DFT results

DFT (PBEsol) predicts that trigonal BeZnSeTe (P3m1) (biaxially strained by -1% in the (0001) plane) has a C33 of 143.8 GPa, a C44 of 27.12 GPa, a strain energy of 2.455 meV/atom, an avg. in-plane stress (+ = tension) of -1.480 GPa, an isotropic Poisson ratio (VRH) of 0.282 and a speed of sound (longitudinal, polycrystalline) of 4.601 km/s.
DFT (PBEsol) gives wurtzite MgTe (P63mc) a C33 of 56.22 GPa, a C44 of 9.85 GPa, an isotropic Poisson ratio (VRH) of 0.360, a speed of sound (longitudinal, polycrystalline) of 3.681 km/s, a shear sound speed (polycrystalline) of 1.719 km/s and a Θ_D (elastic) of 179.0 K.
DFT (PBEsol) gives tetragonal YRu2Ge2 (I4/mmm) a C33 of 222.2 GPa, a C44 of 57.09 GPa, an isotropic Poisson ratio (VRH) of 0.317, a speed of sound (longitudinal, polycrystalline) of 5.258 km/s, a shear sound speed (polycrystalline) of 2.721 km/s and a Θ_D (elastic) of 350.4 K.
r2SCAN meta-GGA gives TaTiCo6 (P-6m2) a C33 of 486.3 GPa, a C44 of 115.3 GPa, an isotropic Poisson ratio (VRH) of 0.286, a speed of sound (longitudinal, polycrystalline) of 6.321 km/s, a shear sound speed (polycrystalline) of 3.459 km/s and a Θ_D (elastic) of 510.0 K.
DFT (PBEsol) gives rhombohedral LiYS2 (R-3m) a C33 of 77.51 GPa, a C44 of 24.65 GPa, an isotropic Poisson ratio (VRH) of 0.241, a speed of sound (longitudinal, polycrystalline) of 5.332 km/s, a shear sound speed (polycrystalline) of 3.113 km/s and a Θ_D (elastic) of 381.3 K.
DFT (PBEsol) predicts that cristobalite-like boron phosphate has a C33 of 160.1 GPa, a C44 of 62.08 GPa, an isotropic Poisson ratio (VRH) of 0.110, a speed of sound (longitudinal, polycrystalline) of 7.041 km/s, a shear sound speed (polycrystalline) of 4.659 km/s and a Θ_D (elastic) of 689.8 K.
DFT (PBEsol) predicts that trigonal ScGaPAs (P3m1) has a C33 of 83.20 GPa, a C44 of 7.17 GPa, an isotropic Poisson ratio (VRH) of 0.411, a speed of sound (longitudinal, polycrystalline) of 4.671 km/s, a shear sound speed (polycrystalline) of 1.812 km/s and a Θ_D (elastic) of 211.3 K.
DFT (PBEsol) predicts that trigonal Ta2VMoC2 (P3m1) has a C33 of 479.8 GPa, a C44 of 106.7 GPa, an orientationally averaged unscreened plasma frequency of 4.075 eV, a ħω_p,ab of 3.967 eV, a c-axis Drude plasma frequency of 4.285 eV and an orientation-averaged ρλ product of 13.55 10⁻¹⁶ Ω m².